DFT results

Mg2Zr3NiIr2Al in Amm2; r2SCAN; electronic density of states N(EF) with SO coupling 0.66 per eV per atom; binding energy per atom relative to free atoms (SOC included) 5.21 eV atom⁻¹
Co2VTe3 in P2_1/m; r²SCAN+rVV10; electronic density of states N(EF) with SO coupling 0.39 per eV per atom